DFT results

Task: estimate the rev-vdW-DF2 result for CH$_2$C(O)CHC(CH$_2$)O on the (111) surface of rhodium precovered with 3.0 iodine atoms per nm² (simulation cell of 1.01 nm² in the surface plane).
Answer: net charge of the adsorbed species by Bader analysis -0.88 e, ΔΦ$_{ads}$ -0.03 eV and highest unscaled harmonic adsorbate frequency ω$_{max}$ 3113 1/cm

Q: What does transition-state theory on ωB97M-V//r²SCAN+rVV10 with a CCSD(T) cluster correction give for the reaction O-H* + SiH(NMe2)3 → O-Si(NMe2)3* + H2 (first ligand exchange) on low-cristobalite SiO$_2$(101) with 4.9 single silanol groups per square nanometre (1.63 nm² slab cell) (remark: r2SCAN+rVV10 missed its lab check on barriers)?
A: The log10 k (s⁻¹) for barrier crossing from the adsorbed state, 100 °C is -12.9, the log10 k (s⁻¹) for barrier crossing from the adsorbed state, 200 °C is -7.4, the log10 k (s⁻¹) for barrier crossing from the adsorbed state, 300 °C is -3.8 and the log10 k (s⁻¹) for barrier crossing from the adsorbed state, 400 °C is -1.3.

Q: What does LAK + Boltzmann transport with a constant mean free path give for Mg$_5$In$_2$ (space group #72) (after r2SCAN structural relaxation, unit cell with c < a < b) (remark: the same calculation in r2SCAN missed its lab check)?
A: The ordinary R$_H$ (B ∥ a, B → 0, 295 K) is -1.19 ×10⁻¹⁰ m³/C, the weak-field ordinary Hall coefficient at 295 K with the magnetic field along the b axis is -0.381 ×10⁻¹⁰ m³/C, the initial slope dρ_H/dB of the ordinary Hall resistivity at 295 K for B ∥ c (negative if electron-like) is 1.07 ×10⁻¹⁰ m³/C and the ordinary ⟨R$_H$⟩ (295 K, B → 0, orientation average) is -0.167 ×10⁻¹⁰ m³/C.

Q: What does r²SCAN+rVV10 give for the reaction SiH2Cl2(g) → SiHCl2* + H* (dissociative adsorption) at facing atoms of two dimer rows (bare Si and bare Si) on clean Si(001)-2×1 (2.36 nm² cell) (remark: a state with two lone dangling bonds may have a lower, spin-polarized form)?
A: The ZPE contribution to the overall reaction energy, from the separated reactants to the product is 0.02 eV.

Q: What does RPBE ΔSCF on r²SCAN+rVV10 geometries give for a C atom (bonded to H, 2 C and Ru; C-C 1.42 to 1.43 Å, C-Ru 2.22 Å; one of 3 alike) of intact adsorbed Ru(EtCp)2 on pristine RuAl (110) facet (surface coverage 1.00 nm⁻²) (remark: its lab check passed, but had no case like this; partly dissociated, with a bond stretched by over 18%; at best metastable, as a reacted form is lower; a charge-transfer final state, so the main line may lie higher)?
A: The C 1s XPS peak position on a Fermi-referenced binding-energy scale calibrated with one measured line is 284.83 eV.

Task: estimate the ωB97M-V/SMD//B3LYP-D4 result for the rupture of the Si–N linkage of Si(OH)F$_2$–NHSiH$_3$ (a molecular model of silicon nitride) on reaction with the F⁻ ion in water (microsolvated by 3 extra waters, 1 mol/L etchant, associative route) (remark: this method missed its lab check; the change with temperature is unreliable; ωB97M-V's Si-N barriers are far below those from measured etch rates).
Answer: free energy of activation ΔG$_{act}$ (80 °C, max. rise from reactants or any prior minimum, even off-path) 61.2 kJ/mol and log10 k (Eyring, per bond, k in s⁻¹, 80 °C, 1 M etchant) 3.8

Task: estimate the optB88-vdW//r²SCAN+rVV10 result for the reaction [O]* + MoO2Cl2 → Cl* + [O]MoO2Cl* at a full inhibitor layer of acetic acid (bound by AcOH → C2H3O* + O* + ½ H2; 3.9 per nm²) on clean (110) surface of molybdenum (lateral cell area: 1.54 nm²) (remark: not checked against measurements).
Answer: reaction energy from the separated reactants to the adsorbed products -1.45 eV and ΔE, separated reactants → separated products 3.64 eV

Q: What does r²SCAN-D4//ωB97X-D3(BJ) give for the gas-phase dissociative ionization e⁻ + CrCp → Cr + Cp⁺ + 2 e⁻ (remark: not checked against measurements)?
A: The reaction threshold energy from thermochemistry at 0 K is 10.42 eV.

Task: estimate the RPBE result for O segregated to the Rh(111)/Ru(0001) coherent interface (1 solute per 0.75 nm², 1:1 surface unit cell match, twist angle 0°, Ru strain -0.6% and -0.6%) (remark: the same calculation in r2SCAN missed its lab check; an idealized interface, with no sites tried inside the Ru; the conductor would break within itself first).
Answer: change in ideal work of separation per segregant atom, Rice-Wang thermodynamic model, segregant on the Rh fracture surface (negative if embrittling) -3.02 eV

Task: estimate the BEEF-vdW on rescaled rev-vdW-DF2 geometries result for substitutional Hf at the Ni site 2.1 Å below the Al/Ni-terminated NiAl(110) surface (remark: the same calculation in rev-vdW-DF2 missed its lab check on pure metals).
Answer: E$_{sub}$ (Hf from Hf(s), Ni to FM Ni(s)) 1.94 eV and E$_{segr}$ from a like site at 4.2 Å depth to this site (negative if exothermic) -0.48 eV

Task: estimate the PBE0-D3(BJ)//ωB97X-D3(BJ) result for the gas-phase dissociation MoCl4(NMe2) → MoCl4 + NMe2 (remark: not checked against measurements).
Answer: 0 K bond dissociation energy 1.71 eV

Task: estimate the ωB97M-V//ωB97X-D3(BJ) result for the gas-phase dissociative electron attachment e⁻ + WO → W + O⁻ (remark: not checked against measurements; includes a large, rough spin-orbit shift; a ground state's spin is unsure).
Answer: reaction threshold energy from thermochemistry at 0 K 5.84 eV